DFT results

Within PBE0, As1 P1 Sc2 Se8 in C2, No. 5 (remark: doubtful) is found to have a calculated smallest direct gap of 1.630 eV.
Within PET-OMAD-S+D3(BJ) (machine-learned potential), Hf3S3Se2Te in R3 is found to have a volume of 22.2 Å³/atom.